Formula & Space group & System & Method & Remark & Nuclear quadrupole coupling constant of ⁵⁵Mn [MHz] & EFG asymmetry parameter η \\
\hline
3C-SiC & F-43m & Mn on Si's site, 3C polytype, charge -1, spin 2, about Cs symmetry, nucleus: Mn with 4 C at 2.01 to 2.02 Å, part of the defect and with the most spin & HSE06 & not checked against measurements & 27.7 & 0.15 \\